Simulation summary

| Formula | Symmetry | Case | Method | Remark | Result |
|---|---|---|---|---|---|
| fcc Cu Σ5(210)[001] STGB (Al on a host site at the boundary) | - | one Al atom per 0.14 nm² of boundary, pulled along its normal at 0 K with the lateral lattice held, 30-site bicrystal 3.6 Å across at its narrowest with boundaries 12 Å apart | RPBE | not checked against measurements; usually a few % past an instability | ideal strength in tension, taken as the highest normal stress 14.9 GPa |
| ruthenium | Fm-3m | under a constant hydrostatic tension of 2 GPa, in tension along [111], other stresses relaxed, stress and strain counted from the hydrostatic state | DFT (PBEsol) | not checked against measurements; in r2SCAN an instability sets in before the peak | theoretical tensile strength, taken at the first true-stress peak 52.8 GPa; engineering tensile strain at peak stress 20 % |
| zinc sulfide | F-43m | in tension along [111], other stresses relaxed | r2SCAN meta-GGA | this method missed its lab check | theoretical tensile strength, taken at the first true-stress peak 13.0 GPa; theoretical strength as a fraction of the modulus of elasticity E 0.103 |
| bcc Mo (perfect crystal) | - | pulled normal to (332) at 0 K with the lateral lattice held and no shear, in its smallest cell, which allows no slip | DFT (PBEsol) | not checked against measurements | ideal strength in tension, taken as the highest normal stress 46.5 GPa |